Simulation summary

fluorinated m-ZrO2(-111), F areal density 18.0 × 10¹⁴ cm⁻², ligand transfer F* + SiCl(CH3)3 → Cl* + SiF(CH3)3, which hands Cl to a top Zr atom (originally bonded to 5 F and 3 O), 1.33 nm² surface cell; HSE06-D3(BJ)//r²SCAN+rVV10 (remark: r2SCAN+rVV10 missed its lab check on barriers; a lower path may exist; the starting site has a lower form; the surface is metastable, as it has a lower form); ΔE‡ relative to the adsorbed state 1.14 eV; ETS − E_separated reactants 0.43 eV; transition-state energy relative to the adsorbed products 1.09 eV
reaction Mo((CH3)3CN)2Cl2* → Mo(CH3C(CH2)(CH3)N)((CH3)3CN)Cl2* + H* on Mo(110) precovered with 9.1 NH per nm², surface cell area 1.75 nm²; r²SCAN+rVV10//rev-vdW-DF2 (remark: the same calculation in rev-vdW-DF2 missed its lab check on clean surfaces' barriers; the layer has a lower arrangement that the search missed; the layer rearranges into a higher form than its reference, and a lower one may exist); transition-state energy referenced to the vapor-phase reactant -3.08 eV; ΔΔE_TS (covered − clean, each vs. gas phase) 2.31 eV
ordered PbZr0.5Ti0.5O3 (R3m), vanadium-for-Pb substitution, at the 3a Wyckoff position with 9 O nearest neighbours, average distance 2.77 Å; HSE06 (remark: less sure for a partly filled d or f shell; a charge may not be stable; the host's gap is unsure; this method missed its lab check); (3+/+) transition level above the valence band 1.84 eV; (3+/+) transition level below the conduction band 2.08 eV; (+/0) donor level above the valence band 2.45 eV; (+/0) donor level below the conduction band 1.47 eV
In-for-As substitution near the interface of HfO2 with In-terminated InAs(001), 8.2 Å into the InAs from interface 1, the upper cation-terminated (001) face of InAs against HfO2, at a site bonded to 4 In, Fermi level at the VBM of InAs, against tetragonal In and grey As; HISS (remark: one site in one model; not converged with the cell's size; a hybrid's energy for a metal is a doubtful reference; not checked against measurements); formation energy of the defect with charge q = +2 2.37 eV
β-gallium sesquioxide, Ca-for-Ga substitution neighboring an In-for-Ga substitution, charge +1, spin 1, on the Ga site with 6 O at a mean 2.00 Å and the Ga site with 6 O at a mean 2.00 Å, about C1 symmetry, nucleus: Ca with 6 O at 2.13 to 2.32 Å, part of the defect, 2.32 Å from the atom with the most spin; PBEsol on HSE06 geometries (remark: the isotropic part lacks core polarization); ⁴³Ca Fermi-contact hyperfine constant 2.12 MHz; anisotropic ⁴³Ca hyperfine constant b (A∥ = a + 2b) -0.17 MHz
amorphous In-Zn oxide (In:Zn = 1:2), O atom (bonded to 1 In and 2 Zn at 1.92 to 2.05 Å), defect-free, quenched sample 4; r²SCAN with semicore states (remark: such values missed their lab check; a learned potential made the glass); nuclear quadrupole coupling constant C_Q of ¹⁷O 5.24 MHz
gallium monoarsenide, Ga on the As site neighboring a Si-for-As substitution, q = -1; r²SCAN; net atomic charge from Bader analysis for one Ga atom 1.7 Å from the center of the defect 0.35 e; net atomic charge from Bader analysis for one Ga atom 2.0 Å from the center of the defect 0.01 e; 2-atom average of the Ga net atomic charge (Bader) at 3.0 Å from the defect center 0.43 e; 2-atom average of the Ga net atomic charge (Bader) at 3.1 Å from the defect center 0.51 e; 2-atom average of the As net atomic charge (Bader) at 3.5 Å from the defect center -0.67 e; net atomic charge from Bader analysis for one Ga atom 4.1 Å from the center of the defect 0.44 e
SiO2 (amorphous, surface OH: 4.1 nm⁻²), band of the bend of OH bonded to Si (mixed with the motion of the slab's own bonds; the higher in wavenumber of 2 such; one mode per cell) at the reacting site before the step O-H* + Si2Cl6 → O-Si(SiCl3)Cl2* + HCl (SiCl3 = trichlorosilyl), cell area 1.5 nm²; rev-vdW-DF2 (remark: such values missed their lab check in r2SCAN+rVV10; one small patch, and a learned potential made the glass; less sure, as it couples to atoms that were held); harmonic frequency ω 852 cm⁻¹